Simulation summary

- crystalline AlSb (F-43m) containing 6.25 Si_Sb impurities per hundred Sb sites (1.1×10²¹ cm⁻³), periodically arranged neutral impurities, cell dimensions from r2SCAN+rVV10 for the undoped crystal, no spin-orbit interaction: TASK on r2SCAN geometries (remark: not checked against measurements) Fermi level penetration into the valence band (rigid bands of the pure host, same hole density) 0.283 eV, DOS(EF) of the pristine host under equivalent rigid-band hole doping 5.9e+21 per eV per cm³
- ZnSe:Li (F-43m, N_Li = 6.9×10²⁰ cm⁻³, 3.12% of Zn sites), neutral dopants on a regular lattice, r2SCAN cell of the dopant-free crystal, SOC off: TASK on r2SCAN geometries (remark: not checked against measurements) Fermi level penetration into the valence band (rigid bands of the pure host, same hole density) 0.145 eV, DOS(EF) of the pristine host under equivalent rigid-band hole doping 7.2e+21 per eV per cm³